First-principles data

Calculations on Pb2TeSe in P4/mmm with GFN1-xTB (tight binding) yield a mixing enthalpy with respect to Fm-3m PbTe and Fm-3m PbSe of 39.52 meV/atom.